When MoPt2 (I4/mmm) is calculated with HSE06 hybrid DFT, the bulk modulus is 286 GPa.

We ran DFT-LDA on MgZnC (P4/nmm, no. 129) (1 + 1 superlattice) (remark: doubtful: the cell is unstable against strain in DFT) and found that its bulk modulus is 131 GPa.

We ran r2SCAN meta-GGA on MoAs (I41md) and found that its bulk modulus is 197 GPa.

We ran SevenNet-l3i5 (machine-learned potential) on CuPtCo2O4 (P2/c, no. 13) (2 + 2 superlattice) and found that its bulk modulus is 98 GPa.

We ran MACE-MPA-0 (machine-learned potential) on Ag2Cd2InGa (Pm, no. 6) and found that its bulk modulus is 50 GPa.

We ran MACE-MPA-0 (machine-learned potential) on KRbGd2Se2S2 (P2/m, no. 10) (1 + 1 superlattice) and found that its bulk modulus is 34 GPa.

When MoPdPt (Cmme, no. 67) (2 + 2 superlattice) is calculated with DFT (PBEsol), the bulk modulus is 258 GPa.

We ran MACE-MPA-0 (machine-learned potential) on ZrScCu4Ag6 (Pmm2, no. 25) (1 + 1 superlattice) and found that its bulk modulus is 105 GPa.

We ran r2SCAN meta-GGA on CdHgTe2 (P3m1, no. 156) (3 + 3 superlattice) and found that its bulk modulus is 40 GPa.

When NiPtAu2Ag4 (Pm, no. 6) (1 + 1 superlattice) is calculated with EAM (force field), the bulk modulus is 127 GPa.

When CsRbCu2SSe (Amm2, no. 38) (1 + 1 superlattice) is calculated with PET-MAD-S 1.6 (machine-learned potential), the bulk modulus is 17 GPa.

We ran PET-OMat-S (machine-learned potential) on HfFeIrGa (F-43m, no. 216) and found that its bulk modulus is 190 GPa.